Simulation summary

With r²SCAN+rVV10, averaged at 300 K, we obtain for tetragonal CrTeI [I4$_{1}$md] an avg. m$_{h}$* of 1.17 m₀. With a calculation of effective masses (r²SCAN on HSE06's structure, without spin-orbit coupling), we obtain for rhombohedral Zn$_{3}$AcN$_{3}$ [R$\bar{3}$c] an avg. m$_{h}$* of 0.90 m₀, a conduction-band density of states effective mass of 0.48 m₀, a lightest principal electron mass of 0.41 m₀, an electron effective mass in the heaviest direction of 0.80 m₀, an energy of the next band above the CBM at the same k-point, relative to the CBM of 1.79 eV and a m*$_{DOS}$,h of 2.07 m₀. With a calculation of effective masses (r²SCAN on HSE06's structure, without spin-orbit coupling), we obtain for orthorhombic Cu$_{2}$BaO$_{2}$ [Fmmm] an avg. m$_{h}$* of 0.671 m₀, a conduction-band density of states effective mass of 0.399 m₀, a lightest principal electron mass of 0.234 m₀, an electron effective mass in the heaviest direction of 1.334 m₀, an energy of the next band above the CBM at the same k-point, relative to the CBM of 0.34 eV and a m*$_{DOS}$,h of 0.96 m₀. Calculations on chalcopyrite CaGeN$_{2}$ with r²SCAN, averaged at 300 K yield an avg. m$_{h}$* of 0.98 m₀. Calculations on rhombohedral SnSr$_{3}$Se$_{4}$ [R3m] with r²SCAN+rVV10, averaged at 300 K yield an avg. m$_{h}$* of 0.16 m₀. With r²SCAN, averaged at 300 K, we obtain for trigonal HfLi$_{2}$N$_{2}$ [P$\bar{3}$m1] an avg. m$_{h}$* of 0.59 m₀. With r²SCAN+U+rVV10, averaged at 300 K, we obtain for cubic MnCs$_{2}$Br$_{6}$ [Fm$\bar{3}$m] an avg. m$_{h}$* of 1.65 m₀. With r²SCAN+rVV10, averaged at 300 K, we obtain for hexagonal AgSrP [P6$_{3}$/mmc] an avg. m$_{h}$* of 0.195 m₀. Calculations on orthorhombic AgLi$_{5}$As$_{2}$ [Pmmn] with a calculation of effective masses (r²SCAN on HSE06's structure, without spin-orbit coupling) yield an avg. m$_{h}$* of 0.30 m₀, a conduction-band density of states effective mass of 0.43 m₀, a lightest principal electron mass of 0.24 m₀, an electron effective mass in the heaviest direction of 0.30 m₀, an energy of the next band above the CBM at the same k-point, relative to the CBM of 2.02 eV and a m*$_{DOS}$,h of 0.84 m₀. Calculations on trigonal ScLuK$_{2}$S$_{4}$ [P$\bar{3}$m1] with a calculation of effective masses (r²SCAN on HSE06's structure, without spin-orbit coupling) yield an avg. m$_{h}$* of 0.91 m₀, a conduction-band density of states effective mass of 2.48 m₀, a lightest principal electron mass of 0.78 m₀, an electron effective mass in the heaviest direction of 2.81 m₀, an energy of the next band above the CBM at the same k-point, relative to the CBM of 0.59 eV and a m*$_{DOS}$,h of 2.35 m₀. Calculations on rhombohedral In$_{2}$Zn$_{2}$S$_{5}$ [R3m] with r²SCAN+rVV10, averaged at 300 K yield an avg. m$_{h}$* of 0.88 m₀. Calculations on orthorhombic TiPbO$_{3}$ [Amm2] with r²SCAN, averaged at 300 K yield an avg. m$_{h}$* of 0.53 m₀. With r²SCAN+rVV10, averaged at 300 K, we obtain for monoclinic Ga$_{4}$Te$_{7}$Cl$_{2}$ [P2/m] an avg. m$_{h}$* of 0.66 m₀. With r²SCAN+rVV10, averaged at 300 K, we obtain for trigonal Cs$_{3}$Sb$_{2}$I$_{9}$ [P$\bar{3}$m1] an avg. m$_{h}$* of 0.84 m₀. Calculations on trigonal HgAsO$_{3}$ [P$\bar{3}$1m] with r²SCAN+D4, averaged at 300 K yield an avg. m$_{h}$* of 0.80 m₀. Calculations on RbMnSb [P4/nmm] with r²SCAN, averaged at 300 K yield an avg. m$_{h}$* of 0.93 m₀.